First-principles data

a free-standing (101) film of 2 cation layers cut from rutile (P42/mnm) GeO2, bare; r2SCAN+rVV10 (remark: not checked against measurements; the film left that phase as it relaxed, and what it became depends on the search); layer-resolved ECoN averaged over both slab faces, cation layer 1 from the surface 4.0
free-standing Hf₀.₅Zr₀.₅O₂ slab (parent phase: tetragonal P42/nmc, orientation: (110), cation layers: 4), indexed on a 3.6 × 3.6 × 5.2 Å cell, Hf and Zr in alternate planes, with 2 H2O taken up on each face per 26 Å² cell; one-shot HSE06 on r2SCAN+rVV10 orbitals and geometries (remark: not checked against measurements); excess energy over the bulk monoclinic (P21/c) polymorph and free H₂O molecules at 0 K 75.7 meV per cation; parent-crystal ΔE vs. bulk monoclinic (P21/c) 125.9 meV per cation
gas-phase ligand exchange between HfCl₄ and SiH(CH₃)₃ to form HfHCl₃ and SiCl(CH₃)₃; r2SCAN-D4//ωB97X-D3(BJ) (remark: not checked against measurements); H(products) − H(reactants) at 298 K 88.6 kJ/mol
F-covered Ir(111) surface (atomic F adlayer), 1.03 nm² cell; rev-vdW-DF2; work function at a coverage of 13.6 per nm² 8.56 eV; average Bader charge per adsorbate at a coverage of 13.6 nm⁻² -0.44 e; work function at a coverage of 15.5 per nm² 8.76 eV; average Bader charge per adsorbate at a coverage of 15.5 nm⁻² -0.43 e; work function at a coverage of 17.4 per nm² 8.69 eV; average Bader charge per adsorbate at a coverage of 17.4 nm⁻² -0.43 e